At the RPBE ΔSCF on r2SCAN+rVV10 geometries level, a surface Ir atom (bonded to H and 9 Ir, and to Si of the adsorbate; 0.2 Å above the adsorbate-free surface's top heavy atom; one of 3 alike) beside reacted SiH3Cl (split into ClSi (on Ir) and 3 × H (on Ir)) on Ir(111) (clean surface) (coverage 0.98 per nm²) (remark: its lab check passed, but had no case like this; other products may be lower) shows a core-level Ir 4f7/2 binding energy (from the Fermi level, calibrated to one measured line) of 60.75 eV and a core-level Ir 4f7/2 binding-energy shift (relative to the substrate's own line) of -0.06 eV.